First-principles data

regular Sn-Al bond with added 2 F near the interface of amorphous Al2O3 on SnO(001), 0.7 Å deep in SnO, measured from interface 1; HISS (remark: one site in one model; not checked against measurements); E$_B$ (positive = exothermic binding) from 2 atomic F, same charge 0 on both sides of the reaction: 8.59 eV; E$_b$ relative to 2 isolated F atoms (E$_b$ > 0 if bound), E$_F$ at the valence band maximum of SnO: 8.59 eV; E$_{bind}$ (positive = bound) referenced to 2 F atoms in vacuum, E$_F$ = (E$_{VBM}$ + E$_{CBM}$)/2 of SnO: 8.59 eV; energy to remove 2 F atoms to the free-atom limit, Fermi level at the bottom of the SnO conduction band: 8.59 eV
a regular Si-Si bond with added 2 F near the interface of SiO2 on Si0.75Ge0.25(001) strained to Si, 1.5 Å into the Si0.75Ge0.25 from interface 1; r²SCAN (remark: one site in one model; includes a wider rearrangement of the stack; not checked against measurements); E$_B$ (positive = exothermic binding) from 2 atomic F, same charge +2 on both sides of the reaction: 10.45 eV
O vacancy decorated with 2 F atoms near the amorphous HfO$_2$/amorphous SiO$_2$ interface, 2.7 Å into the a-HfO$_2$ from interface 1; r²SCAN (remark: one site in one model; includes a wider rearrangement of the stack; a lower structure may be missing; not checked against measurements); E$_B$ (positive = exothermic binding) from 2 atomic F, same charge +2 on both sides of the reaction: 6.38 eV; total binding energy with respect to 2 isolated F atoms (positive = stable), Fermi level at the a-HfO$_2$ valence band edge: 6.38 eV; E$_{bind}$(2 F) referenced to free atoms, positive for binding, at E$_F$ = midgap of a-HfO$_2$: 10.27 eV
O vacancy with added 2 F near the interface of SiO2 on relaxed Si0.5Ge0.5(001), 0.0 Å into the a-SiO$_2$ from interface 1; r²SCAN (remark: one site in one model; not checked against measurements); E$_B$ (positive = exothermic binding) from 2 atomic F, same charge 0 on both sides of the reaction: 10.03 eV; E$_b$ relative to 2 isolated F atoms (E$_b$ > 0 if bound), E$_F$ at the valence band maximum of Si$_{0.5}$Ge$_{0.5}$: 10.03 eV; E$_{bind}$ (positive = bound) referenced to 2 F atoms in vacuum, E$_F$ = (E$_{VBM}$ + E$_{CBM}$)/2 of Si$_{0.5}$Ge$_{0.5}$: 10.03 eV; energy to remove 2 F atoms to the free-atom limit, Fermi level at the bottom of the Si$_{0.5}$Ge$_{0.5}$ conduction band: 10.03 eV